Crystal & Case & Theory & Remark & Activation energy from the adsorbed state [eV] & ETS − E(separated reactants) [eV] & Reverse barrier from the adsorbed products [eV] \\
\hline
low-cristobalite SiO₂(101) with 4.9 single silanol groups per square nanometre & reaction O-H* + SiMe3Cl + NMe3 → O-SiMe3* + NMe3·HCl (first ligand exchange), surface cell area 1.63 nm² & ωB97M-V//r²SCAN+rVV10 with a CCSD(T) cluster correction & r2SCAN+rVV10 missed its lab check on barriers; a lower path may exist; the relay never takes the proton & 1.29 & -0.14 & 1.31 \\